Calculated properties

compound & space group & theory & bulk modulus B0 [GPa] \\
\hline
ScZrN2 & I41/amd, tetragonal & DFT (r2SCAN) & 241 \\